| Crystal | Case | Method | Remark | Result |
|---|---|---|---|---|
| amorphous Si70C17B13 at 2.531 g/cm³ | - | r2SCAN+rVV10 | a learned potential made the glass | constant-volume specific heat (harmonic approximation, 500 K) 0.937 kJ/(kg K); constant-volume specific heat (harmonic approximation, 600 K) 0.975 kJ/(kg K) |
| glassy Si37.6Al2.4O22.2N37.8 | - | r2SCAN | a learned potential made the glass | static dielectric constant 7.343 |
| amorphous Al67Si21Y12 oxide | - | r2SCAN+rVV10 | a learned potential made the glass | dens. 3.256 g/cm3; elastic modulus 123.393 GPa; average number of nearest neighbors per cation 4.680; mean bond length ⟨d⟩ 1.857 Å; ΔEf -3.232 eV/atom |
| glassy InAsSe (atomic ratio In:As:Se = 5:32:63) | - | r2SCAN+rVV10 | a learned potential made the glass; this method failed its lab check; its conductivities tend to be low | κAF at 300 K 0.152 W/m·K; thermal diffusivity α at 300 K 0.112 mm²/s |
| amorphous Ge37Sb19Se44 | - | r2SCAN+rVV10 | a learned potential made the glass | mass density ρm 5.02 g/cm3 |
| amorphous Ta75Hf19La6 oxide | - | r2SCAN with HSE06's shift | a learned potential made the glass | calculated Tauc gap 4.778 eV; index of refraction at 633 nm 2.063 |
| glassy Al24.3Si6Hf3.7Zr3.4O62.6 | - | r2SCAN+rVV10 | a learned potential made the glass | mass density ρm 4.05 g/cm3 |
| glassy Hf19.1Al6.7Si6.7Sr2.8O64.6 | - | r2SCAN | a learned potential made the glass | static dielectric constant 13.480 |
| glassy Hf24.1Y16.1O34.7N25.1 | - | r2SCAN with HSE06's shift | a learned potential made the glass | calculated Tauc gap 3.322 eV; index of refraction at 633 nm 2.333 |
| glassy Hf20.9La15Zr3.6O38.7N21.8 | - | r2SCAN+rVV10 | a learned potential made the glass | mass density ρm 7.92 g/cm3 |
| glassy In2O3 | substitutional Nb on the In site, average over sites, Fermi level at the valence band maximum, μ_Nb from bcc Nb and μ_In from tetragonal In | r2SCAN | the same calculation in HSE06 failed its lab check; a learned potential made the glass; only 1 of 6 sites gave a value | formation energy in charge state 0 -2.37 eV |
| melt-quenched amorphous FeCoAlZr (atomic ratio Fe:Co:Al:Zr = 45:28:15:12) | - | r2SCAN | a learned potential made the glass | constant-volume specific heat (harmonic approximation, 500 K) 0.426 kJ/(kg K); constant-volume specific heat (harmonic approximation, 600 K) 0.431 kJ/(kg K) |